Calculated properties

compound, system, theory, remark, result
non-crystalline In–Ga–Zn oxide with [In]:[Ga]:[Zn] = 1:4:1, "O atom (bonded to 1 In and 2 Ga at 1.82 to 2.12 Å), defect-free, melt-quenched sample 3", DFT-r2SCAN, such values missed their lab check; a learned potential made the glass, quadrupole coupling C_Q of ¹⁷O 5.05 MHz; field-gradient asymmetry η 0.10
amorphous InGaO_x (In/Ga = 1/1), "O atom (bonded to 3 Ga; 3.22 Å from the defect) at an O vacancy (charge +2; the missing O was bonded to 2 In and 1 Ga; nearest metals In at 2.1 Å, In at 2.7 Å, Ga at 3.0 Å, Ga at 3.0 Å and Ga at 3.2 Å)", HSE06 on r2SCAN geometries, such values missed their lab check; a learned potential made the glass; includes a lasting rearrangement of the glass, quadrupole coupling C_Q of ¹⁷O 6.43 MHz
amorphous InGaO_x (In/Ga = 3/1), "O atom (bonded to 4 In; 3.37 Å from the defect) at an O vacancy holding two H (charge 0; as two H on metals; the missing O was bonded to 3 In and 1 Ga; nearest metals Ga at 2.1 Å, In at 2.2 Å, In at 2.2 Å, In at 2.3 Å and In at 3.6 Å)", LAK on r2SCAN geometries, such values missed their lab check; a learned potential made the glass, quadrupole coupling C_Q of ¹⁷O -1.72 MHz
amorphous InGaO_x (In/Ga = 2/1), "O atom (bonded to 2 In and 1 Ga; to 3 In without the defect; 2.10 Å from the defect) at an O vacancy (charge 0; the missing O was bonded to 2 In and 1 Ga; nearest metals In at 1.7 Å, In at 1.9 Å, Ga at 2.0 Å, In at 3.6 Å and In at 3.8 Å)", DFT-r2SCAN, such values missed their lab check; a learned potential made the glass, quadrupole coupling C_Q of ¹⁷O 3.87 MHz; field-gradient asymmetry η 0.62
amorphous InZnO_x (In/Zn = 1/3), "O atom (bonded to 2 In and 2 Zn; 2.38 Å from the defect) at interstitial H (charge -1; as H on metal; nearest metals Zn at 1.7 Å, Zn at 1.8 Å, Zn at 2.4 Å, Zn at 3.0 Å and Zn at 3.3 Å)", LAK on r2SCAN geometries, such values missed their lab check; a learned potential made the glass; it may ionize in a larger cell; usually not the lowest form at this charge, quadrupole coupling C_Q of ¹⁷O 3.15 MHz
amorphous InGaO_x (In/Ga = 1/5), "O atom (bonded to 3 Ga at 1.87 to 1.96 Å), defect-free, melt-quenched sample 6", HSE06 on r2SCAN geometries, such values missed their lab check; a learned potential made the glass, quadrupole coupling C_Q of ¹⁷O 5.16 MHz
non-crystalline In–Ga–Zn oxide with [In]:[Ga]:[Zn] = 3:2:1, "O atom (bonded to 3 In; 2.60 Å from the defect) at interstitial H (charge +1; as a hydroxyl; nearest metals Zn at 2.3 Å, In at 2.4 Å, In at 2.6 Å, In at 2.7 Å and In at 3.5 Å)", DFT-r2SCAN, such values missed their lab check; a learned potential made the glass, quadrupole coupling C_Q of ¹⁷O 6.12 MHz; field-gradient asymmetry η 0.45
non-crystalline InGaZnO4, "O atom (bonded to 1 In and 3 Zn; 2.86 Å from the defect) at an O vacancy holding one H (charge -1; as H on metal; the missing O was bonded to 1 Ga and 3 Zn; nearest metals Zn at 1.6 Å, Zn at 1.8 Å, Ga at 1.9 Å, Zn at 2.0 Å and In at 3.4 Å)", DFT-r2SCAN, "such values missed their lab check; a learned potential made the glass; metals trap two of the electrons, and in HSE06 such forms are almost never as stable as charge +1", quadrupole coupling C_Q of ¹⁷O -1.91 MHz; field-gradient asymmetry η 0.76
amorphous InZnO_x (In/Zn = 5/1), "O atom (bonded to 3 In and 1 Zn; 3.98 Å from the defect) (the lower in coupling of 2 such) at interstitial H (charge +1; as a hydroxyl; nearest metals In at 2.6 Å, In at 2.7 Å, In at 2.7 Å, In at 2.8 Å and In at 2.8 Å)", LAK on r2SCAN geometries, such values missed their lab check; a learned potential made the glass, quadrupole coupling C_Q of ¹⁷O 2.23 MHz
amorphous InZnO_x (In/Zn = 2/1), "O atom (bonded to 3 In and 1 Zn; 3.17 Å from the defect) at an O vacancy holding two H (charge +2; as one H on metal and a hydroxyl; the missing O was bonded to 1 In and 2 Zn; nearest metals Zn at 1.7 Å, In at 2.1 Å, Zn at 2.5 Å, In at 3.4 Å and In at 3.5 Å)", DFT-r2SCAN, such values missed their lab check; a learned potential made the glass, quadrupole coupling C_Q of ¹⁷O 2.79 MHz; field-gradient asymmetry η 0.68
amorphous In-Ga-Zn oxide (In:Ga:Zn = 10:1:1), "O atom (bonded to 4 In at 2.06 to 2.58 Å), defect-free, quenched sample 5", DFT-r2SCAN, such values missed their lab check; a learned potential made the glass, quadrupole coupling C_Q of ¹⁷O -1.32 MHz; field-gradient asymmetry η 0.34
amorphous GaZnO_x (Ga/Zn = 2/1), "O atom (neighbours Ga at 1.91 Å (which has 3 O), Zn at 1.94 Å (4 O), Zn at 2.11 Å (4 O), Zn at 2.13 Å (4 O); 2.37 Å from the defect) at an O vacancy (charge 0; the missing O was bonded to 2 Ga and 1 Zn; nearest metals Ga at 1.4 Å, Ga at 1.5 Å, Zn at 2.1 Å, Zn at 3.1 Å and Ga at 3.1 Å)", LAK on r2SCAN geometries, such values missed their lab check; a learned potential made the glass, quadrupole coupling C_Q of ¹⁷O 1.97 MHz; field-gradient asymmetry η 0.86
non-crystalline Ga2O3, "O atom (bonded to 3 Ga; 3.35 Å from the defect) at interstitial H (charge +1; as a hydroxyl; nearest metals Ga at 2.4 Å, Ga at 2.5 Å, Ga at 2.5 Å, Ga at 2.6 Å and Ga at 3.0 Å)", DFT-r2SCAN, such values missed their lab check; a learned potential made the glass, quadrupole coupling C_Q of ¹⁷O 6.25 MHz; field-gradient asymmetry η 0.17
non-crystalline In–Ga–Zn oxide with [In]:[Ga]:[Zn] = 3:1:2, "O atom (bonded to 3 In and 1 Zn; 3.09 Å from the defect) at interstitial H (charge -1; as H on metal; nearest metals Zn at 1.6 Å, Zn at 1.8 Å, Zn at 3.0 Å, Zn at 3.6 Å and Ga at 3.7 Å)", HSE06 on r2SCAN geometries, such values missed their lab check; a learned potential made the glass; usually not the lowest form at this charge; includes a lasting rearrangement of the glass, quadrupole coupling C_Q of ¹⁷O -2.41 MHz
amorphous In-Ga-Zn oxide (In:Ga:Zn = 1:1:4), "O atom (of a hydroxyl; neighbours Zn at 1.97 Å (which has 4 O), Zn at 2.08 Å (5 O), Zn at 2.21 Å (5 O); H at 0.976 Å; 0.98 Å from the defect) at interstitial H (charge +1; as a hydroxyl; nearest metals Zn at 2.4 Å, Zn at 2.5 Å, Zn at 2.5 Å, Zn at 2.7 Å and In at 3.2 Å)", DFT-r2SCAN, such values missed their lab check; a learned potential made the glass, quadrupole coupling C_Q of ¹⁷O -5.67 MHz; field-gradient asymmetry η 0.54
non-crystalline In–Ga–Zn oxide with [In]:[Ga]:[Zn] = 1:3:6, "O atom (bonded to 1 Ga and 2 Zn; 2.85 Å from the defect) at an O vacancy with one H 2.9 Å away (charge -1; as H on metal; the missing O was bonded to 1 Ga and 2 Zn; the metals nearest to the vacant site are Ga at 1.5 Å, Zn at 1.7 Å, Zn at 1.8 Å, Zn at 2.7 Å and Ga at 3.3 Å)", DFT-r2SCAN, "such values missed their lab check; a learned potential made the glass; metals trap two of the electrons, and in HSE06 such forms are almost never as stable as charge +1", quadrupole coupling C_Q of ¹⁷O 4.20 MHz; field-gradient asymmetry η 0.46
non-crystalline In–Ga–Zn oxide with [In]:[Ga]:[Zn] = 2:1:2, "O atom (neighbours Ga at 1.82 Å (which has 4 O), Zn at 2.02 Å (3 O), In at 2.31 Å (6 O), In at 2.42 Å (6 O); 3.15 Å from the defect) at an O vacancy holding one H (charge +1; as H on metal; the missing O was bonded to 3 In and 1 Zn; nearest metals In at 1.8 Å, Zn at 2.0 Å, In at 2.2 Å, Ga at 3.5 Å and Zn at 3.7 Å)", HSE06 on r2SCAN geometries, such values missed their lab check; a learned potential made the glass; includes a lasting rearrangement of the glass, quadrupole coupling C_Q of ¹⁷O -2.84 MHz; field-gradient asymmetry η 0.86
amorphous GaZnO_x (Ga/Zn = 1/1), "O atom (neighbours Ga at 1.84 Å (which has 4 O), Zn at 1.87 Å (3 O), Zn at 1.91 Å (4 O); 3.13 Å from the defect) at an O vacancy holding one H (charge +1; as H on metal; the missing O was bonded to 1 Ga and 2 Zn; nearest metals Ga at 1.7 Å, Zn at 2.0 Å, Zn at 2.2 Å, Zn at 2.9 Å and Zn at 3.8 Å)", DFT-r2SCAN, such values missed their lab check; a learned potential made the glass, quadrupole coupling C_Q of ¹⁷O 5.19 MHz; field-gradient asymmetry η 0.79
amorphous InZnO_x (In/Zn = 1/2), "O atom (bonded to 2 In and 2 Zn; 2.48 Å from the defect) at an O vacancy holding two H (charge +2; as one H on metal and a hydroxyl; the missing O was bonded to 2 In and 2 Zn; nearest metals In at 2.1 Å, Zn at 2.1 Å, Zn at 2.4 Å, In at 2.8 Å and Zn at 3.0 Å)", HSE06 on r2SCAN geometries, such values missed their lab check; a learned potential made the glass, quadrupole coupling C_Q of ¹⁷O 1.81 MHz
non-crystalline In–Ga–Zn oxide with [In]:[Ga]:[Zn] = 2:3:1, "O atom (bonded to 2 In, 1 Ga and 1 Zn; 2.44 Å from the defect) at an O vacancy with one H 5.5 Å away (charge +1; as H on metal; the missing O was bonded to 1 In and 2 Ga; the metals nearest to the vacant site are Ga at 1.8 Å, Ga at 2.1 Å, In at 2.3 Å, Ga at 2.8 Å and Ga at 3.3 Å)", HSE06 on r2SCAN geometries, such values missed their lab check; a learned potential made the glass, quadrupole coupling C_Q of ¹⁷O -1.35 MHz
amorphous GaZnO_x (Ga/Zn = 5/1), "O atom (bonded to 3 Ga; 2.59 Å from the defect) at an O vacancy holding one H (charge -1; as H on metal; the missing O was bonded to 2 Ga and 1 Zn; nearest metals Ga at 1.4 Å, Ga at 1.8 Å, Zn at 2.8 Å, Ga at 3.2 Å and Ga at 3.3 Å)", LAK on r2SCAN geometries, "such values missed their lab check; a learned potential made the glass; metals trap two of the electrons; the sign means little, as η is near 1", quadrupole coupling C_Q of ¹⁷O 4.83 MHz
non-crystalline In–Ga–Zn oxide with [In]:[Ga]:[Zn] = 5:1:6, "O atom (bonded to 1 In and 3 Zn; 2.51 Å from the defect) at an O vacancy with one H 2.5 Å away (charge -1; as H on metal; the missing O was bonded to 2 In and 2 Zn; the metals nearest to the vacant site are In at 1.6 Å, In at 1.9 Å, In at 2.5 Å, Zn at 2.5 Å and Zn at 2.8 Å)", LAK on r2SCAN geometries, "such values missed their lab check; a learned potential made the glass; it may ionize in a larger cell; metals trap two of the electrons, and in HSE06 such forms are almost never as stable as charge +1; includes a lasting rearrangement of the glass", quadrupole coupling C_Q of ¹⁷O 2.17 MHz
amorphous GaZnO_x (Ga/Zn = 1/5), "O atom (bonded to 4 Zn; to 5 Zn without the defect; 2.20 Å from the defect) at an O vacancy holding two H (charge +2; as one H on metal and a hydroxyl; the missing O was bonded to 1 Ga and 3 Zn; nearest metals Ga at 1.7 Å, Zn at 2.1 Å, Zn at 2.1 Å, Zn at 2.3 Å and Zn at 3.4 Å)", DFT-r2SCAN, such values missed their lab check; a learned potential made the glass, quadrupole coupling C_Q of ¹⁷O -2.68 MHz; field-gradient asymmetry η 0.69
non-crystalline In–Ga–Zn oxide with [In]:[Ga]:[Zn] = 2:1:1, "O atom (of a hydroxyl; neighbours Zn at 2.08 Å (which has 4 O), In at 2.17 Å (6 O), Zn at 2.21 Å (6 O); H at 0.972 Å; 0.97 Å from the defect) at interstitial H (charge +1; as a hydroxyl; nearest metals Zn at 2.5 Å, In at 2.6 Å, Zn at 2.7 Å, Ga at 2.9 Å and Zn at 2.9 Å)", HSE06 on r2SCAN geometries, such values missed their lab check; a learned potential made the glass; includes a lasting rearrangement of the glass, quadrupole coupling C_Q of ¹⁷O -6.09 MHz; field-gradient asymmetry η 0.76
non-crystalline In–Ga–Zn oxide with [In]:[Ga]:[Zn] = 5:1:3, "O atom (bonded to 4 In; 3.03 Å from the defect) at interstitial H (charge +1; as a hydroxyl; nearest metals Ga at 2.3 Å, In at 2.5 Å, Ga at 2.8 Å, In at 2.9 Å and Zn at 3.0 Å)", HSE06 on r2SCAN geometries, "such values missed their lab check; a learned potential made the glass; includes a lasting rearrangement of the glass; the sign means little, as η is near 1", quadrupole coupling C_Q of ¹⁷O -1.54 MHz
amorphous InGaO_x (In/Ga = 1/2), "O atom (bonded to 1 In and 2 Ga; 2.91 Å from the defect) at interstitial H (charge -1; as a hydroxyl; nearest metals Ga at 2.5 Å, Ga at 2.6 Å, In at 2.8 Å, In at 3.0 Å and In at 3.1 Å)", LAK on r2SCAN geometries, "such values missed their lab check; a learned potential made the glass; metals trap two of the electrons, and in HSE06 such forms are almost never as stable as charge +1; includes a lasting rearrangement of the glass", quadrupole coupling C_Q of ¹⁷O 5.25 MHz
non-crystalline In–Ga–Zn oxide with [In]:[Ga]:[Zn] = 2:1:3, "O atom (bonded to 2 In and 1 Zn; 3.13 Å from the defect) at an O vacancy holding one H (charge +1; as H on metal; the missing O was bonded to 3 In; nearest metals In at 2.1 Å, In at 2.2 Å, In at 2.6 Å, Ga at 2.7 Å and Ga at 3.2 Å)", HSE06 on r2SCAN geometries, such values missed their lab check; a learned potential made the glass, quadrupole coupling C_Q of ¹⁷O 3.31 MHz
non-crystalline In–Ga–Zn oxide with [In]:[Ga]:[Zn] = 4:1:1, "O atom (bonded to 2 In and 1 Ga; 2.87 Å from the defect) at interstitial H (charge +1; as a hydroxyl; nearest metals In at 2.5 Å, In at 2.5 Å, In at 2.8 Å, In at 3.0 Å and In at 3.3 Å)", LAK on r2SCAN geometries, such values missed their lab check; a learned potential made the glass, quadrupole coupling C_Q of ¹⁷O 3.97 MHz
amorphous GaZnO_x (Ga/Zn = 1/2), "O atom (bonded to 1 Ga and 2 Zn; 3.94 Å from the defect) at an O vacancy (charge +2; the missing O was bonded to 1 Ga and 2 Zn; nearest metals Zn at 2.4 Å, Ga at 2.4 Å, Zn at 3.0 Å, Zn at 3.2 Å and Zn at 3.5 Å)", HSE06 on r2SCAN geometries, such values missed their lab check; a learned potential made the glass, quadrupole coupling C_Q of ¹⁷O 4.32 MHz
non-crystalline In–Ga–Zn oxide with [In]:[Ga]:[Zn] = 1:3:2, "O atom (neighbours Ga at 1.80 Å (which has 4 O), Ga at 1.86 Å (4 O), Zn at 2.05 Å (5 O); 3.01 Å from the defect) at an O vacancy (charge 0; the missing O was bonded to 1 In and 2 Ga; nearest metals Ga at 1.8 Å, In at 1.8 Å, Ga at 2.8 Å, Ga at 3.3 Å and Zn at 3.3 Å)", LAK on r2SCAN geometries, such values missed their lab check; a learned potential made the glass, quadrupole coupling C_Q of ¹⁷O -3.99 MHz; field-gradient asymmetry η 0.79
amorphous In-Ga-Zn oxide (In:Ga:Zn = 3:1:1), "O atom (bonded to 1 In, 1 Ga and 2 Zn; 2.99 Å from the defect) at an O vacancy with one H 3.6 Å away (charge -1; as H on metal; the missing O was bonded to 2 In and 1 Zn; the metals nearest to the vacant site are In at 1.6 Å, In at 2.1 Å, In at 2.2 Å, Zn at 2.6 Å and Zn at 3.1 Å)", HSE06 on r2SCAN geometries, "such values missed their lab check; a learned potential made the glass; it may ionize in a larger cell; metals trap two of the electrons, and in HSE06 such forms are almost never as stable as charge +1", quadrupole coupling C_Q of ¹⁷O 1.69 MHz